| formula | space group | case | theory | surface formation energy [J/m2] |
|---|---|---|---|---|
| Tl2Cd23Be5S30 | P1 | (11-1) surface | DFT-r2SCAN | 0.43 |